Simulation summary

Sulfur-site bismuth (Bi<sub>S</sub>) in zinc-blende cadmium sulphide (space group F-43m) was studied in DD-RSH-CAM, where its distance from the Bi atom to its nearest neighbour, S (charge +5) equals 2.54 Å, its displacement of the Bi atom from the lattice site (charge +5) equals 1.97 Å, its distance from the Bi atom to its nearest neighbour, S (charge +3) equals 2.62 Å, its displacement of the Bi atom from the lattice site (charge +3) equals 1.46 Å, its distance from the Bi atom to its nearest neighbour, Cd (charge +1) equals 2.83 Å and its displacement of the Bi atom from the lattice site (charge +1) equals 0.04 Å.